Computed values

Ba3Cr2WO9 (P6_3/mmc), at 600 K by r2SCAN+U → a-axis κ_ph within one 100 nm crystallite 2.5 W/(m K), lattice thermal conductivity κ_L of an individual 100 nm crystallite along the b axis 2.5 W/(m K), single-grain lattice thermal conductivity κ_l (c axis, 100 nm grain) 2.7 W/(m K)
BaAg2Hg2O4 (P4/nbm), at 300 K by r2SCAN meta-GGA → a-axis κ_ph within one 100 nm crystallite 1.1 W/(m K), lattice thermal conductivity κ_L of an individual 100 nm crystallite along the b axis 1.1 W/(m K), single-grain lattice thermal conductivity κ_l (c axis, 100 nm grain) 1.4 W/(m K)
OsO3F2 (P2_1/c), at 300 K by r2SCAN+rVV10 → a-axis κ_ph within one 100 nm crystallite 0.68 W/(m K), lattice thermal conductivity κ_L of an individual 100 nm crystallite along the b axis 1.6 W/(m K), single-grain lattice thermal conductivity κ_l (c axis, 100 nm grain) 0.75 W/(m K)
Cs3LaY2S6 (C2/m), at 600 K by r2SCAN+rVV10 → a-axis κ_ph within one 100 nm crystallite 1.2 W/(m K), lattice thermal conductivity κ_L of an individual 100 nm crystallite along the b axis 1.2 W/(m K), single-grain lattice thermal conductivity κ_l (c axis, 100 nm grain) 0.79 W/(m K)
CrTaO4 (I41md), at 300 K by r2SCAN+U → a-axis κ_ph within one 100 nm crystallite 7.6 W/(m K), lattice thermal conductivity κ_L of an individual 100 nm crystallite along the b axis 7.6 W/(m K), single-grain lattice thermal conductivity κ_l (c axis, 100 nm grain) 9.4 W/(m K)
SrGe3S4 (Pm), at 300 K by r2SCAN meta-GGA → a-axis κ_ph within one 100 nm crystallite 1.0 W/(m K), lattice thermal conductivity κ_L of an individual 100 nm crystallite along the b axis 2.7 W/(m K), single-grain lattice thermal conductivity κ_l (c axis, 100 nm grain) 0.91 W/(m K)
tetragonal BiOBr (P4/nmm), at 300 K by r2SCAN+rVV10 → a-axis κ_ph within one 100 nm crystallite 3.9 W/(m K), lattice thermal conductivity κ_L of an individual 100 nm crystallite along the b axis 3.9 W/(m K), single-grain lattice thermal conductivity κ_l (c axis, 100 nm grain) 0.71 W/(m K)
Na2SnTeO6 (P2_1/c), at 600 K by r2SCAN meta-GGA → a-axis κ_ph within one 100 nm crystallite 2.9 W/(m K), lattice thermal conductivity κ_L of an individual 100 nm crystallite along the b axis 2.7 W/(m K), single-grain lattice thermal conductivity κ_l (c axis, 100 nm grain) 3.0 W/(m K)